According to r²SCAN, Ti4CoIr3As4 (space group P-43m) has a ΔEf of -0.95 eV/atom.
According to optB88-vdW, ScRuPtSn (space group I4̄m2, #119) (remark: doubtful: it includes the strain energy of another functional's geometry) has a ΔEf of -0.61 eV/atom.
According to LDA, YBi₃O₄Se₂ (space group Amm2, #38) (remark: doubtful: it includes the strain energy of another functional's geometry) has a ΔEf of -1.76 eV/atom.
At the PET-OMat-S (machine-learned potential) level, ordered Hf₀.₅Zr₀.₅TiTe₃ (space group Pm, #6) shows a ΔEf of -0.79 eV/atom.
At the optPBE-vdW level, ordered Sn₀.₅Ge₀.₅Te (space group Cm, #8) (remark: doubtful: it includes the strain energy of another functional's geometry) shows a ΔEf of -0.17 eV/atom.
At the PBEsol level, La₅Bi₄Sb (space group Immm, #71) shows a ΔEf of -1.10 eV/atom.
According to MS-PBEl, Al₂PBi (space group I4̄2d, #122) has a ΔEf of -0.26 eV/atom.
At the PBEsol level, NbFeGe (space group Pnma, #62) shows a ΔEf of -0.45 eV/atom.
At the HSE06 level, Sn₂Zr₃Se₈ (space group C2/m, #12) shows a ΔEf of -1.14 eV/atom.
According to HSE06, MgPdGa (space group I4mm, #107) (remark: doubtful: it includes the strain energy of another functional's geometry) has a ΔEf of -0.68 eV/atom.
Experimentally, Ti2O3 (β, R-3c) has a formation enthalpy of -1520.9 kJ/mol, or -3.1526 eV/atom (298 K). At the r²SCAN level, Ti2O3 (space group Pbcn) (remark: doubtful: a missing or small moment may come from starting with too little spin, or none) shows a ΔEf of -3.11 eV/atom.
At the MACE-MPA-0 (machine-learned potential) level, Fe₂Co₂Ni₅Au₃ (space group Cm, #8) shows a ΔEf of 0.09 eV/atom.